DFT results

r2SCAN+rVV10 predicts that the removal of one surface atom as SiCl3(g) on HCl-covered Si(111):H (one H atop each top-layer Si atom, 5.2 adsorbed HCl per nm²) (1.15 nm² surface cell) (remark: not checked against measurements; a rebuilt layer, which a real surface needn't reach; an upper bound) has a ΔE_removal at the most favorable site found, with any ligands drawn from the surface of 3.33 eV. DFT-PBEsol predicts that MgCo6Ge6 (P6/mmm) (r2SCAN structure) has a (ρ₀λ)_a, constant mean free path of 51.9 ×10⁻¹⁶ Ω m², a (ρ₀λ)_c, constant mean free path of 7.26 ×10⁻¹⁶ Ω m² and a resistivity scaling figure of merit ρλ (constant-λ approximation, from orientation-averaged σ) of 17.0 ×10⁻¹⁶ Ω m².